Calculated properties

## wurtzite AlN [P63mc], C on N's site next to Mg on Al's site, charge +1, spin 1/2, about C1 symmetry, nucleus: Al with 4 N at 1.87 to 1.96 Å, 2.91 Å from the atom with the most spin
PBEsol on HSE06 geometries results
remark: this charge is never the stable one; the isotropic part lacks core polarization
isotropic ²⁷Al hyperfine coupling a: 41.0 MHz
axial ²⁷Al hyperfine coupling b (A∥ = a + 2b): 4.16 MHz